{"formula": "Al3O3N", "sg": "Pnma", "case": "holes", "xc": "HSE06 + SOC", "thermopower at 600 K for a doping level of 1e+18 cm⁻³ [μV K⁻¹]": 711, "thermopower at 600 K for a doping level of 1e+19 cm⁻³ [μV K⁻¹]": 513, "thermopower at 600 K for a doping level of 1e+20 cm⁻³ [μV K⁻¹]": 317, "thermopower at 600 K for a doping level of 1e+21 cm⁻³ [μV K⁻¹]": 138}
{"formula": "B₆C", "sg": "#166", "case": "n-type carriers", "xc": "r2SCAN + SOC", "remark": "The undoped crystal's own electrons and holes change the coefficient by 10 μV/K or more up to 10²⁰ per cm³ at 300 K, up to 10²⁰ at 600 K and up to 10²¹ at 900 K, and the second set's often at heavier doping and lower temperature too. Those values, of which some even have their sign reversed, hang on the overlap, and on giving electrons and holes the same relaxation time. r2SCAN can close a real gap", "thermopower at 600 K for a doping level of 1e+18 cm⁻³ [μV K⁻¹]": 45, "thermopower at 600 K for a doping level of 1e+19 cm⁻³ [μV K⁻¹]": 44, "thermopower at 600 K for a doping level of 1e+20 cm⁻³ [μV K⁻¹]": 38, "thermopower at 600 K for a doping level of 1e+21 cm⁻³ [μV K⁻¹]": -26}
{"formula": "InS₅ScSr₂", "sg": "#36", "case": "hole transport", "xc": "r2SCAN + SOC", "thermopower at 600 K for a doping level of 1e+18 cm⁻³ [μV K⁻¹]": 639, "thermopower at 600 K for a doping level of 1e+19 cm⁻³ [μV K⁻¹]": 442, "thermopower at 600 K for a doping level of 1e+20 cm⁻³ [μV K⁻¹]": 255, "thermopower at 600 K for a doping level of 1e+21 cm⁻³ [μV K⁻¹]": 109}
{"formula": "N-Nb2O5", "sg": "C2/m", "case": "holes", "xc": "r2SCAN + SOC", "remark": "The holes are so heavy that they may hop rather than move in bands, which the calculation assumes", "thermopower at 600 K for a doping level of 1e+18 cm⁻³ [μV K⁻¹]": 763, "thermopower at 600 K for a doping level of 1e+19 cm⁻³ [μV K⁻¹]": 565, "thermopower at 600 K for a doping level of 1e+20 cm⁻³ [μV K⁻¹]": 366, "thermopower at 600 K for a doping level of 1e+21 cm⁻³ [μV K⁻¹]": 160}
{"formula": "AgCu₂PS₄", "sg": "#121", "case": "n-type carriers", "xc": "r2SCAN + SOC", "thermopower at 600 K for a doping level of 1e+18 cm⁻³ [μV K⁻¹]": -518, "thermopower at 600 K for a doping level of 1e+19 cm⁻³ [μV K⁻¹]": -332, "thermopower at 600 K for a doping level of 1e+20 cm⁻³ [μV K⁻¹]": -201, "thermopower at 600 K for a doping level of 1e+21 cm⁻³ [μV K⁻¹]": -106}
{"formula": "AsBePSi", "sg": "#9", "case": "hole transport", "xc": "r2SCAN + SOC", "thermopower at 600 K for a doping level of 1e+18 cm⁻³ [μV K⁻¹]": 604, "thermopower at 600 K for a doping level of 1e+19 cm⁻³ [μV K⁻¹]": 408, "thermopower at 600 K for a doping level of 1e+20 cm⁻³ [μV K⁻¹]": 225, "thermopower at 600 K for a doping level of 1e+21 cm⁻³ [μV K⁻¹]": 85}
{"formula": "Mg₂P₄SiSn", "sg": "#82", "case": "n-type carriers", "xc": "r2SCAN + SOC", "thermopower at 600 K for a doping level of 1e+18 cm⁻³ [μV K⁻¹]": -597, "thermopower at 600 K for a doping level of 1e+19 cm⁻³ [μV K⁻¹]": -400, "thermopower at 600 K for a doping level of 1e+20 cm⁻³ [μV K⁻¹]": -212, "thermopower at 600 K for a doping level of 1e+21 cm⁻³ [μV K⁻¹]": -89}
{"formula": "BiCuO₃", "sg": "#62", "case": "n-type carriers", "xc": "r2SCAN + SOC", "remark": "The undoped crystal's own electrons and holes change the coefficient by 10 μV/K or more up to 10¹⁸ per cm³ at 600 K and up to 10¹⁹ at 900 K, and the second set's often at heavier doping and lower temperature too. Those values hang on the gap, and on giving electrons and holes the same relaxation time. r2SCAN usually makes a gap too narrow. HSE06 gives these bands a gap of 1.58 eV", "thermopower at 600 K for a doping level of 1e+18 cm⁻³ [μV K⁻¹]": -627, "thermopower at 600 K for a doping level of 1e+19 cm⁻³ [μV K⁻¹]": -572, "thermopower at 600 K for a doping level of 1e+20 cm⁻³ [μV K⁻¹]": -376, "thermopower at 600 K for a doping level of 1e+21 cm⁻³ [μV K⁻¹]": -182}
{"formula": "Cu₂HgS₂SnTe₂", "sg": "#42", "case": "n-type carriers", "xc": "HSE06 + SOC", "thermopower at 600 K for a doping level of 1e+18 cm⁻³ [μV K⁻¹]": -204, "thermopower at 600 K for a doping level of 1e+19 cm⁻³ [μV K⁻¹]": -210, "thermopower at 600 K for a doping level of 1e+20 cm⁻³ [μV K⁻¹]": -84}
{"formula": "alpha-INZr", "case": "n-type carriers", "xc": "r2SCAN + SOC", "thermopower at 600 K for a doping level of 1e+18 cm⁻³ [μV K⁻¹]": -537, "thermopower at 600 K for a doping level of 1e+19 cm⁻³ [μV K⁻¹]": -339, "thermopower at 600 K for a doping level of 1e+20 cm⁻³ [μV K⁻¹]": -144}
{"formula": "GaIn₇P₈", "sg": "#216", "case": "n-type carriers", "xc": "HSE06 + SOC", "thermopower at 600 K for a doping level of 1e+18 cm⁻³ [μV K⁻¹]": -297, "thermopower at 600 K for a doping level of 1e+19 cm⁻³ [μV K⁻¹]": -127, "thermopower at 600 K for a doping level of 1e+20 cm⁻³ [μV K⁻¹]": -43}
{"formula": "KAlSi3O8", "sg": "P-1", "case": "holes", "xc": "r2SCAN + SOC", "remark": "The holes are so heavy that they may hop rather than move in bands, which the calculation assumes", "thermopower at 600 K for a doping level of 1e+18 cm⁻³ [μV K⁻¹]": 767, "thermopower at 600 K for a doping level of 1e+19 cm⁻³ [μV K⁻¹]": 569, "thermopower at 600 K for a doping level of 1e+20 cm⁻³ [μV K⁻¹]": 370, "thermopower at 600 K for a doping level of 1e+21 cm⁻³ [μV K⁻¹]": 168}
{"formula": "CuNa₅O₂S", "sg": "#123", "case": "hole transport", "xc": "r2SCAN + SOC", "remark": "The holes are so heavy that they may hop rather than move in bands, which the calculation assumes", "thermopower at 600 K for a doping level of 1e+18 cm⁻³ [μV K⁻¹]": 830, "thermopower at 600 K for a doping level of 1e+19 cm⁻³ [μV K⁻¹]": 632, "thermopower at 600 K for a doping level of 1e+20 cm⁻³ [μV K⁻¹]": 434, "thermopower at 600 K for a doping level of 1e+21 cm⁻³ [μV K⁻¹]": 240}
{"formula": "AlIn₃O₆", "sg": "#148", "case": "hole transport", "xc": "HSE06 + SOC", "thermopower at 600 K for a doping level of 1e+18 cm⁻³ [μV K⁻¹]": 813, "thermopower at 600 K for a doping level of 1e+19 cm⁻³ [μV K⁻¹]": 614, "thermopower at 600 K for a doping level of 1e+20 cm⁻³ [μV K⁻¹]": 416, "thermopower at 600 K for a doping level of 1e+21 cm⁻³ [μV K⁻¹]": 217}
{"formula": "AlGa₂Sb₃", "sg": "#119", "case": "n-type carriers", "xc": "r2SCAN + SOC", "remark": "The undoped crystal's own electrons and holes change the coefficient by 10 μV/K or more up to 10¹⁸ per cm³ at 900 K, and the second set's often at heavier doping and lower temperature too. Those values hang on the gap, and on giving electrons and holes the same relaxation time. r2SCAN usually makes a gap too narrow. HSE06 gives these bands a gap of 0.96 eV", "thermopower at 600 K for a doping level of 1e+18 cm⁻³ [μV K⁻¹]": -526, "thermopower at 600 K for a doping level of 1e+19 cm⁻³ [μV K⁻¹]": -338, "thermopower at 600 K for a doping level of 1e+20 cm⁻³ [μV K⁻¹]": -164, "thermopower at 600 K for a doping level of 1e+21 cm⁻³ [μV K⁻¹]": -61}
{"formula": "cubic Cl₃CsSn", "sg": "#221", "case": "hole transport", "xc": "r2SCAN + SOC", "remark": "The undoped crystal's own electrons and holes change the coefficient by 10 μV/K or more up to 10¹⁸ per cm³ at 900 K, and the second set's often at heavier doping and lower temperature too. Those values hang on the gap, and on giving electrons and holes the same relaxation time. r2SCAN usually makes a gap too narrow. HSE06 gives these bands a gap of 0.81 eV", "thermopower at 600 K for a doping level of 1e+18 cm⁻³ [μV K⁻¹]": 272, "thermopower at 600 K for a doping level of 1e+19 cm⁻³ [μV K⁻¹]": 115}
{"formula": "CaO₅Ti₂", "sg": "#5", "case": "hole transport", "xc": "r2SCAN + SOC", "remark": "The holes are so heavy that they may hop rather than move in bands, which the calculation assumes", "thermopower at 600 K for a doping level of 1e+18 cm⁻³ [μV K⁻¹]": 744, "thermopower at 600 K for a doping level of 1e+19 cm⁻³ [μV K⁻¹]": 546, "thermopower at 600 K for a doping level of 1e+20 cm⁻³ [μV K⁻¹]": 347, "thermopower at 600 K for a doping level of 1e+21 cm⁻³ [μV K⁻¹]": 140}
{"formula": "AgAlO₄Si", "sg": "#82", "case": "hole transport", "xc": "HSE06 + SOC", "remark": "The holes are so heavy that they may hop rather than move in bands, which the calculation assumes", "thermopower at 600 K for a doping level of 1e+18 cm⁻³ [μV K⁻¹]": 838, "thermopower at 600 K for a doping level of 1e+19 cm⁻³ [μV K⁻¹]": 640, "thermopower at 600 K for a doping level of 1e+20 cm⁻³ [μV K⁻¹]": 442, "thermopower at 600 K for a doping level of 1e+21 cm⁻³ [μV K⁻¹]": 242}
{"formula": "B₆Ba₂CdO₁₂", "sg": "#148", "case": "n-type carriers", "xc": "r2SCAN + SOC", "thermopower at 600 K for a doping level of 1e+18 cm⁻³ [μV K⁻¹]": -510, "thermopower at 600 K for a doping level of 1e+19 cm⁻³ [μV K⁻¹]": -314, "thermopower at 600 K for a doping level of 1e+20 cm⁻³ [μV K⁻¹]": -136}
{"formula": "AsCoS", "sg": "#198", "case": "hole transport", "xc": "HSE06 + SOC", "thermopower at 600 K for a doping level of 1e+18 cm⁻³ [μV K⁻¹]": 668, "thermopower at 600 K for a doping level of 1e+19 cm⁻³ [μV K⁻¹]": 471, "thermopower at 600 K for a doping level of 1e+20 cm⁻³ [μV K⁻¹]": 279, "thermopower at 600 K for a doping level of 1e+21 cm⁻³ [μV K⁻¹]": 119}
{"formula": "AsO₄Rh", "sg": "#109", "case": "n-type carriers", "xc": "r2SCAN + SOC", "remark": "The undoped crystal's own electrons and holes change the coefficient by 10 μV/K or more up to 10¹⁸ per cm³ at 300 K, up to 10¹⁹ at 600 K and up to 10²⁰ at 900 K, and the second set's often at heavier doping and lower temperature too. Those values hang on the gap, and on giving electrons and holes the same relaxation time. r2SCAN usually makes a gap too narrow. HSE06 gives these bands a gap of 1.50 eV", "thermopower at 600 K for a doping level of 1e+18 cm⁻³ [μV K⁻¹]": -199, "thermopower at 600 K for a doping level of 1e+19 cm⁻³ [μV K⁻¹]": -218, "thermopower at 600 K for a doping level of 1e+20 cm⁻³ [μV K⁻¹]": -158, "thermopower at 600 K for a doping level of 1e+21 cm⁻³ [μV K⁻¹]": -44}
{"formula": "Sr2LaTaO6", "sg": "P21/c", "case": "electrons", "xc": "r2SCAN + SOC", "thermopower at 600 K for a doping level of 1e+18 cm⁻³ [μV K⁻¹]": -632, "thermopower at 600 K for a doping level of 1e+19 cm⁻³ [μV K⁻¹]": -436, "thermopower at 600 K for a doping level of 1e+20 cm⁻³ [μV K⁻¹]": -256, "thermopower at 600 K for a doping level of 1e+21 cm⁻³ [μV K⁻¹]": -136}
{"formula": "MoO₆Sr₂Zn", "sg": "#87", "case": "hole transport", "xc": "HSE06 + SOC", "thermopower at 600 K for a doping level of 1e+18 cm⁻³ [μV K⁻¹]": 811, "thermopower at 600 K for a doping level of 1e+19 cm⁻³ [μV K⁻¹]": 613, "thermopower at 600 K for a doping level of 1e+20 cm⁻³ [μV K⁻¹]": 415, "thermopower at 600 K for a doping level of 1e+21 cm⁻³ [μV K⁻¹]": 222}
{"formula": "Ga₂InN₃", "sg": "#36", "case": "n-type carriers", "xc": "r2SCAN + SOC", "thermopower at 600 K for a doping level of 1e+18 cm⁻³ [μV K⁻¹]": -332, "thermopower at 600 K for a doping level of 1e+19 cm⁻³ [μV K⁻¹]": -153, "thermopower at 600 K for a doping level of 1e+20 cm⁻³ [μV K⁻¹]": -48}
{"formula": "As₄Ba₂CaGa₂", "sg": "#12", "case": "n-type carriers", "xc": "HSE06 + SOC", "thermopower at 600 K for a doping level of 1e+18 cm⁻³ [μV K⁻¹]": -428, "thermopower at 600 K for a doping level of 1e+19 cm⁻³ [μV K⁻¹]": -348, "thermopower at 600 K for a doping level of 1e+20 cm⁻³ [μV K⁻¹]": -175, "thermopower at 600 K for a doping level of 1e+21 cm⁻³ [μV K⁻¹]": -23}
{"formula": "S₂SeSr₃", "sg": "#71", "case": "n-type carriers", "xc": "r2SCAN + SOC", "thermopower at 600 K for a doping level of 1e+18 cm⁻³ [μV K⁻¹]": -584, "thermopower at 600 K for a doping level of 1e+19 cm⁻³ [μV K⁻¹]": -387, "thermopower at 600 K for a doping level of 1e+20 cm⁻³ [μV K⁻¹]": -198, "thermopower at 600 K for a doping level of 1e+21 cm⁻³ [μV K⁻¹]": -60}
{"formula": "CaAgP", "sg": "P-62m", "case": "holes", "xc": "r2SCAN + SOC", "remark": "The undoped crystal's own electrons and holes change the coefficient by 10 μV/K or more up to 10¹⁸ per cm³ at 300 K, up to 10¹⁹ at 600 K and up to 10¹⁹ at 900 K, and the second set's often at heavier doping and lower temperature too. Those values hang on the gap, and on giving electrons and holes the same relaxation time. r2SCAN usually makes a gap too narrow. HSE06 gives these bands a gap of 0.18 eV", "thermopower at 600 K for a doping level of 1e+18 cm⁻³ [μV K⁻¹]": 28, "thermopower at 600 K for a doping level of 1e+19 cm⁻³ [μV K⁻¹]": 99, "thermopower at 600 K for a doping level of 1e+20 cm⁻³ [μV K⁻¹]": 70}
{"formula": "Mg2OSe", "sg": "Pmmn", "case": "holes", "xc": "HSE06 + SOC", "thermopower at 600 K for a doping level of 1e+18 cm⁻³ [μV K⁻¹]": 670, "thermopower at 600 K for a doping level of 1e+19 cm⁻³ [μV K⁻¹]": 472, "thermopower at 600 K for a doping level of 1e+20 cm⁻³ [μV K⁻¹]": 274, "thermopower at 600 K for a doping level of 1e+21 cm⁻³ [μV K⁻¹]": 78}
{"formula": "Ba2Zn2Bi2O", "sg": "P63/mmc", "case": "electrons", "xc": "r2SCAN + SOC", "remark": "The undoped crystal's own electrons and holes change the coefficient by 10 μV/K or more up to 10¹⁸ per cm³ at 300 K, up to 10¹⁹ at 600 K and up to 10¹⁹ at 900 K, and the second set's often at heavier doping and lower temperature too. Those values hang on the gap, and on giving electrons and holes the same relaxation time. r2SCAN can close a real gap. HSE06 gives these bands a gap of 0.02 eV", "thermopower at 600 K for a doping level of 1e+18 cm⁻³ [μV K⁻¹]": -74, "thermopower at 600 K for a doping level of 1e+19 cm⁻³ [μV K⁻¹]": -172, "thermopower at 600 K for a doping level of 1e+20 cm⁻³ [μV K⁻¹]": -136}
{"formula": "AgSnY", "sg": "#186", "case": "n-type carriers", "xc": "r2SCAN + SOC", "remark": "The undoped crystal's own electrons and holes change the coefficient by 10 μV/K or more up to 10²¹ per cm³ at 300 K, up to 10²¹ at 600 K and up to 10²¹ at 900 K, and the second set's often at heavier doping and lower temperature too. Those values hang on the overlap, and on giving electrons and holes the same relaxation time. r2SCAN can close a real gap. HSE06 gives these bands no gap", "thermopower at 600 K for a doping level of 1e+18 cm⁻³ [μV K⁻¹]": -26, "thermopower at 600 K for a doping level of 1e+19 cm⁻³ [μV K⁻¹]": -26, "thermopower at 600 K for a doping level of 1e+20 cm⁻³ [μV K⁻¹]": -27, "thermopower at 600 K for a doping level of 1e+21 cm⁻³ [μV K⁻¹]": -29}
{"formula": "InPO₄·H₂O", "sg": "#2", "case": "n-type carriers", "xc": "r2SCAN + SOC", "thermopower at 600 K for a doping level of 1e+18 cm⁻³ [μV K⁻¹]": -485, "thermopower at 600 K for a doping level of 1e+19 cm⁻³ [μV K⁻¹]": -290, "thermopower at 600 K for a doping level of 1e+20 cm⁻³ [μV K⁻¹]": -118}
{"formula": "C₁₀H₈AgN₃O₂", "sg": "#13", "case": "hole transport", "xc": "HSE06 + SOC", "thermopower at 600 K for a doping level of 1e+18 cm⁻³ [μV K⁻¹]": 736, "thermopower at 600 K for a doping level of 1e+19 cm⁻³ [μV K⁻¹]": 538, "thermopower at 600 K for a doping level of 1e+20 cm⁻³ [μV K⁻¹]": 340, "thermopower at 600 K for a doping level of 1e+21 cm⁻³ [μV K⁻¹]": 140}